Calculated properties

* β-Ga2O3 (C2/m), Ti on Ga's site next to a vacancy of Ga, in its lowest form at each charge: HSE06 (remark: the spin is unsure; the supercell may bias an open shell's anisotropy; not checked against measurements) ε(+1/0) − E_VBM at ΔV/V = -1.5% (hydrostatic) 0.600 eV, ε(+1/0) − E_VBM at ΔV/V = +1.5% (hydrostatic) 0.725 eV, (+1/0) charge transition level above the VBM at -2% biaxial strain in the (001) plane 0.476 eV, (+1/0) charge transition level above the VBM at +2% biaxial strain in the (001) plane 0.785 eV, Fermi level above E_V at which the stable charge state changes between +1 and 0, at -1% strain under uniaxial stress along [100] 0.624 eV, Fermi level above E_V at which the stable charge state changes between +1 and 0, at +1% strain under uniaxial stress along [100] 0.699 eV
* 4H-silicon carbide, complex of a titanium atom occupying a silicon lattice site and a carbon-on-silicon antisite defect (TiSi–CSi), lowest-energy structure taken separately for each charge: HSE06 (remark: not checked against measurements) ε(0/-1) − E_VBM at ΔV/V = -1.5% (hydrostatic) 2.863 eV, ε(0/-1) − E_VBM at ΔV/V = +1.5% (hydrostatic) 2.778 eV, (0/-1) charge transition level above the VBM at -2% biaxial strain in the (001) plane 2.874 eV, (0/-1) charge transition level above the VBM at +2% biaxial strain in the (001) plane 2.599 eV, (0/-1) charge transition level above the VBM at -1% strain under uniaxial stress along [100], most favorable defect orientation 2.770 eV, (0/-1) charge transition level above the VBM at +1% strain under uniaxial stress along [100], most favorable defect orientation 2.745 eV
* BN (F-43m), Mg on B's site, in its lowest form at each charge: HSE06 (remark: a charge isn't stable at this strain; not checked against measurements) ε(+1/0) − E_VBM at ΔV/V = -1.5% (hydrostatic) -0.010 eV, ε(+1/0) − E_VBM at ΔV/V = +1.5% (hydrostatic) -0.009 eV, E_v-referenced +1/0 charge-state transition energy at -2% biaxial strain in the (001) plane, most favourable orientation -0.061 eV, E_v-referenced +1/0 charge-state transition energy at +2% biaxial strain in the (001) plane, most favourable orientation -0.139 eV, (+1/0) charge transition level above the VBM at -1% strain under uniaxial stress along [110], most favorable defect orientation -0.070 eV, (+1/0) charge transition level above the VBM at +1% strain under uniaxial stress along [110], most favorable defect orientation -0.038 eV
* hexagonal gallium nitride, complex of a nitrogen vacancy and an iron atom occupying a gallium lattice site (VN–FeGa), lowest-energy structure taken separately for each charge: HSE06 (remark: not checked against measurements) ε(0/-1) − E_VBM at ΔV/V = -1.5% (hydrostatic) 2.620 eV, ε(0/-1) − E_VBM at ΔV/V = +1.5% (hydrostatic) 2.726 eV, (0/-1) charge transition level above the VBM at -2% biaxial strain in the (001) plane 2.699 eV, (0/-1) charge transition level above the VBM at +2% biaxial strain in the (001) plane 2.518 eV, (0/-1) charge transition level above the VBM at -1% strain under uniaxial stress along [100], most favorable defect orientation 2.637 eV, (0/-1) charge transition level above the VBM at +1% strain under uniaxial stress along [100], most favorable defect orientation 2.631 eV
* baddeleyite (zirconium dioxide), complex of an yttrium atom occupying a zirconium lattice site and a magnesium atom occupying a zirconium lattice site (YZr–MgZr), lowest-energy structure taken separately for each charge: HSE06 (remark: the pair may not be bound; its two charges lie on unlike sites or axes; not checked against measurements) ε(-1/-3) − E_VBM at ΔV/V = -1.5% (hydrostatic) 1.657 eV, ε(-1/-3) − E_VBM at ΔV/V = +1.5% (hydrostatic) 1.598 eV, (-1/-3) charge transition level above the VBM at -2% biaxial strain in the (001) plane 1.761 eV, (-1/-3) charge transition level above the VBM at +2% biaxial strain in the (001) plane 1.571 eV, Fermi level above E_V at which the stable charge state changes between -1 and -3, at -1% strain under uniaxial stress along [100] 1.644 eV, Fermi level above E_V at which the stable charge state changes between -1 and -3, at +1% strain under uniaxial stress along [100] 1.611 eV
* c-silicon, complex of a substitutional selenium dopant and a substitutional arsenic dopant (SeSi–AsSi), lowest-energy structure taken separately for each charge: HSE06 ε(+1/0) − E_VBM at ΔV/V = -1.5% (hydrostatic) 0.976 eV, ε(+1/0) − E_VBM at ΔV/V = +1.5% (hydrostatic) 0.996 eV, E_v-referenced +1/0 charge-state transition energy at -2% biaxial strain in the (001) plane, most favourable orientation 0.832 eV, E_v-referenced +1/0 charge-state transition energy at +2% biaxial strain in the (001) plane, most favourable orientation 0.785 eV, (+1/0) charge transition level above the VBM at -1% strain under uniaxial stress along [110], most favorable defect orientation 0.912 eV, (+1/0) charge transition level above the VBM at +1% strain under uniaxial stress along [110], most favorable defect orientation 0.963 eV
* tetragonal zirconium silicate (I4₁/amd), complex of an oxygen vacancy and a fluorine atom occupying an oxygen lattice site (VO–FO), lowest-energy structure taken separately for each charge: HSE06 (remark: its two charges lie on unlike sites or axes; not checked against measurements) ε(+1/-1) − E_VBM at ΔV/V = -1.5% (hydrostatic) 5.491 eV, ε(+1/-1) − E_VBM at ΔV/V = +1.5% (hydrostatic) 5.435 eV, (+1/-1) charge transition level above the VBM at -2% biaxial strain in the (001) plane 5.503 eV, (+1/-1) charge transition level above the VBM at +2% biaxial strain in the (001) plane 5.392 eV, (+1/-1) charge transition level above the VBM at -1% strain under uniaxial stress along [100], most favorable defect orientation 5.483 eV, (+1/-1) charge transition level above the VBM at +1% strain under uniaxial stress along [100], most favorable defect orientation 5.458 eV
* baddeleyite-type hafnia, complex of a tungsten atom occupying a hafnium lattice site and a lutetium atom occupying a hafnium lattice site (WHf–LuHf), lowest-energy structure taken separately for each charge: HSE06 (remark: the supercell may bias an open shell's anisotropy; not checked against measurements) ε(0/-1) − E_VBM at ΔV/V = -1.5% (hydrostatic) 3.768 eV, ε(0/-1) − E_VBM at ΔV/V = +1.5% (hydrostatic) 3.677 eV, (0/-1) charge transition level above the VBM at -2% biaxial strain in the (001) plane 3.910 eV, (0/-1) charge transition level above the VBM at +2% biaxial strain in the (001) plane 3.578 eV, Fermi level above E_V at which the stable charge state changes between 0 and -1, at -1% strain under uniaxial stress along [100] 3.770 eV, Fermi level above E_V at which the stable charge state changes between 0 and -1, at +1% strain under uniaxial stress along [100] 3.657 eV